1. the gas-phase dissociation RuF2(CO)2 → RuF2(CO) + CO: B2GP-PLYP-D3(BJ)//ωB97X-D3(BJ) (remark: not checked against measurements; a ground state's spin is unsure) bond dissociation energy at 0 K 1.49 eV
2. vapor-phase WO2(OH) splitting into neutral WO2 and OH fragments: CCSD(T)//ωB97X-D3(BJ) (remark: not checked against measurements) bond dissociation energy at 0 K 5.22 eV
3. gas-phase dissociation Ru(allyl)I → Ru(allyl) + I: ωB97M-V//ωB97X-D3(BJ) (remark: not checked against measurements) bond dissociation energy at 0 K 2.88 eV
4. vapor-phase elimination of atomic Br from NbOBr to give NbO: CCSD(T)//ωB97X-D3(BJ) (remark: not checked against measurements; some of this molecule's thresholds have a large triples correction) bond dissociation energy at 0 K 3.82 eV